DFT results

PBEsol+SOC predicts that TiMnCo4 in F-43m (-1.5% biaxial strain in the (001) plane) has an average DOS within approximately ±0.2 eV of the Fermi level of 1.145 states/eV per atom, a largest single-site spin moment (m_max) of 3.289 μ_B and a maximum absolute site-resolved orbital moment m_orb of 0.062 μ_B.
HLE17 predicts that monoclinic niobium(IV) telluride (biaxial ε_∥ = -1.5%, (100) plane) has an average DOS within approximately ±0.2 eV of the Fermi level of 0.472 states/eV per atom.
vdW-DF-cx predicts that AlNaSi in P4/nmm (biaxial ε_∥ = +2%, (001) plane) has an average DOS within approximately ±0.2 eV of the Fermi level of 0.146 states/eV per atom, an elastic strain energy of 5.174 meV atom⁻¹ and a ⟨σ_∥⟩ (tension positive) of 1.942 GPa.
PBEsol gives Al4PtRu3 in R-3m an average DOS within approximately ±0.2 eV of the Fermi level of 0.409 states/eV per atom.
PBEsol gives NaCl-type indium(III) phosphide ([110] axis strained uniaxially by +2.4%) an average DOS within approximately ±0.2 eV of the Fermi level of 0.531 states/eV per atom, an average Fermi velocity of 7.391 10⁵ m/s and an axial stress under uniaxial loading (tensile positive) of 2.033 GPa.
LDA predicts that Cs2PF6 in Fm-3m (remark: doubtful: the average over energy may be far from the value at the Fermi level itself, and can even change the other way) has an average DOS within approximately ±0.2 eV of the Fermi level of 0.456 states/eV per atom.
PBEsol predicts that Al2BaMn2 in I4/mmm has an average DOS within approximately ±0.2 eV of the Fermi level of 1.317 states/eV per atom and a largest single-site spin moment (m_max) of 3.358 μ_B.
TPSS predicts that AlRhRuTi in F-43m (biaxial ε_∥ = +1.2%, (110) plane) has an average DOS within approximately ±0.2 eV of the Fermi level of 0.066 states/eV per atom.
PBEsol gives C54 titanium digermanide ([100] axis strained uniaxially by +3%) an average DOS within approximately ±0.2 eV of the Fermi level of 0.354 states/eV per atom, an elastic strain energy of 8.762 meV atom⁻¹ and an axial stress under uniaxial loading (tensile positive) of 6.023 GPa.
rSCAN gives Ag3PSe4 in P-43m an average DOS within approximately ±0.2 eV of the Fermi level of 0.119 states/eV per atom.
r2SCAN-L predicts that Pd3SSe4Te in P3m1 ((0001)-plane biaxial strain: +1.5%, cell clamped out of plane) has an average DOS within approximately ±0.2 eV of the Fermi level of 0.440 states/eV per atom.
r2SCAN predicts that Ni3Sb4 in C2/m (at a pressure of 2.5 GPa) has an average DOS within approximately ±0.2 eV of the Fermi level of 0.458 states/eV per atom.
r2SCAN predicts that MgPd4Ag4 in I4/mmm (+3% biaxial strain in the (110) plane) has an average DOS within approximately ±0.2 eV of the Fermi level of 0.312 states/eV per atom, an elastic strain energy of 7.978 meV atom⁻¹ and a ⟨σ_∥⟩ (tension positive) of 2.321 GPa.
r2SCAN+SOC gives Zr4Nb5 in P-3m1 (on the lattice of Ta4Nb5) an average DOS within approximately ±0.2 eV of the Fermi level of 1.618 states/eV per atom.
vdW-DF-cx predicts that Ir7Zn in Fm-3m (remark: doubtful) has an average DOS within approximately ±0.2 eV of the Fermi level of 0.751 states/eV per atom.
HISS gives AgMo4Ru5 in C2/m an average DOS within approximately ±0.2 eV of the Fermi level of 0.415 states/eV per atom.
PBEsol predicts that Fe3CoPt2Ni2 in Pmmm (+1.5% uniaxial strain along [100], other dimensions held) has an average DOS within approximately ±0.2 eV of the Fermi level of 0.773 states/eV per atom, a near-E_F spin polarization of -42.87 %, a largest single-site spin moment (m_max) of 2.809 μ_B, an elastic strain energy of 2.536 meV atom⁻¹ and an axial stress under uniaxial loading (tensile positive) of 4.693 GPa.
rSCAN gives AgAlInSc in Pmmm ([010] axis strained uniaxially by +0.75%) an average DOS within approximately ±0.2 eV of the Fermi level of 0.500 states/eV per atom and an average Fermi velocity of 6.440 10⁵ m/s.
r2SCAN predicts that WRu in Pm-3m (on the lattice of TiRu) has an average DOS within approximately ±0.2 eV of the Fermi level of 1.082 states/eV per atom, an average Fermi velocity of 5.122 10⁵ m/s, a near-E_F spin polarization of 28.78 %, a single-crystal elastic constant C11 of 236.6 GPa, a single-crystal elastic constant C12 of 417.8 GPa and a single-crystal elastic constant C44 of 131.7 GPa.
LDA predicts that CoNi4 in I4/m has an average DOS within approximately ±0.2 eV of the Fermi level of 1.268 states/eV per atom, a near-E_F spin polarization of -73.08 % and a largest single-site spin moment (m_max) of 1.660 μ_B.
SG4 gives AuCuPd2Sn4 in P-3m1 (cell parameters taken from Co2AuCuSn4) an average DOS within approximately ±0.2 eV of the Fermi level of 0.336 states/eV per atom.
LDA predicts that CuNb8 in I4/mmm has an average DOS within approximately ±0.2 eV of the Fermi level of 1.044 states/eV per atom.
LDA gives EuHgPb in P6_3mc an average DOS within approximately ±0.2 eV of the Fermi level of 0.816 states/eV per atom, a near-E_F spin polarization of 79.70 % and a largest single-site spin moment (m_max) of 6.783 μ_B.
PBEsol gives CrMo4Ni in P3m1 (cell parameters taken from WMo4Ni) an average DOS within approximately ±0.2 eV of the Fermi level of 1.207 states/eV per atom, a near-E_F spin polarization of -4.45 % and a largest single-site spin moment (m_max) of 0.773 μ_B.
WC gives FeRuSnZr in F-43m (cell parameters taken from ZrRuFeGe) an average DOS within approximately ±0.2 eV of the Fermi level of 0.138 states/eV per atom and a largest single-site spin moment (m_max) of 0.000 μ_B.
AM05 gives C2NTi3 in Immm (at a pressure of 6 GPa) an average DOS within approximately ±0.2 eV of the Fermi level of 0.259 states/eV per atom.
LDA predicts that In2Pt5Sc in I4/mmm (biaxial ε_∥ = -0.75%, (001) plane) has an average DOS within approximately ±0.2 eV of the Fermi level of 0.295 states/eV per atom.
r2SCAN predicts that CoNi4Ru3 in Cmm2 has an average DOS within approximately ±0.2 eV of the Fermi level of 1.153 states/eV per atom, a near-E_F spin polarization of -1.51 % and a largest single-site spin moment (m_max) of 1.849 μ_B.
r2SCAN gives CuAl2-type iron digermanide (remark: doubtful: the average over energy may be far from the value at the Fermi level itself, and can even change the other way) an average DOS within approximately ±0.2 eV of the Fermi level of 0.401 states/eV per atom.
OFR2 gives Ta7W in Cmmm (+2% uniaxial strain along [100]) an average DOS within approximately ±0.2 eV of the Fermi level of 1.234 states/eV per atom.
LAK gives In3Rh2Ti3 in P-62m an average DOS within approximately ±0.2 eV of the Fermi level of 0.442 states/eV per atom.
v2-sregTM gives HfTaTe6Zr in Cm an average DOS within approximately ±0.2 eV of the Fermi level of 0.454 states/eV per atom.